* orthorhombic Tl2H2I3Br [Fmm2], -0.5% equibiaxial strain in (001): LDA atomic volume 28 Å³ per atom
* tetragonal Ga7As6N [I-4m2]: r²SCAN lowest Γ-point phonon frequency excluding acoustic modes (imaginary reported as negative) 49.64 cm-1, isotropic average of the lattice thermal conductivity tensor at 300 K 7.047 W/(m·K), lattice contribution to the thermal conductivity normal to the c axis at 300 K 8.076 W/(m·K), direction-averaged lattice contribution to the thermal conductivity at 300 K with every element isotopically pure 7.099 W/(m·K)
* arsenopyrite-type RuSbS: PET-OMAD-S (machine-learned potential) bulk modulus B0 140 GPa
* trigonal CrHfWN3 [P3m1]: r²SCAN density of states N(E) averaged over approximately EF ± 0.2 eV 0.428 states/eV per atom
* Rb2SnH6 [P-3m1]: r2SCAN+SOC computed smallest valence-to-conduction band gap at the same k-point 1.796 eV
* BaMgAsBr [P4/nmm], +2% biaxial strain in the (110) plane: HSE06 computed energy gap 1.9 eV
* orthorhombic Au2Si [Cmcm]: r²SCAN density of states N(E) averaged over approximately EF ± 0.2 eV 0.195 states/eV per atom, ΔE relative to Fm-3m 30.32 meV/atom
* zinc-blende CdSe [F-43m]: HSE06 computed energy gap 1.5 eV; vs experiment: band gap 1.7 eV (sphalerite, 300 K, direct)
* tetragonal Cu4ZrS4 [I-42m], -1.6% equibiaxial strain in (110): r2SCAN+D3(BJ) atomic volume 18 Å³ per atom
* orthorhombic Pd5Ag3 [Cmmm]: HSE06 lowest Γ-point phonon frequency excluding acoustic modes (imaginary reported as negative) 79.95 cm-1
* tetragonal Fr2AsOCl4F [I4mm]: HSE06 computed energy gap 3.6 eV
* rhombohedral KScTe2 [R3m]: LDA atomic volume 30 Å³ per atom
* orthorhombic Ca2Mn4PbGe3 [Amm2]: r²SCAN computed energy gap 0.0 eV
* KRb2Cu3AsP [R3m]: PBEsol enthalpy of formation -0.2 eV per atom
* trigonal Mg3Cu3S4Te2 [P3m1]: PBEsol (remark: without LO-TO splitting) highest phonon wavenumber at q = 0 (without LO–TO splitting) 400 cm-1
* BiGaF6 [R-3], -1% biaxial strain in the (11-20) plane: HSE06 atomic volume 16 Å³ per atom